First-principles data

| formula | symmetry | theory | result |
|---|---|---|---|
| SnCaN2 | R-3m, No. 166 | DFT (r2SCAN) | formation energy -0.60 eV/atom |
| Ra4SnBi | I4mm | DFT (r2SCAN) | bulk modulus 20 GPa |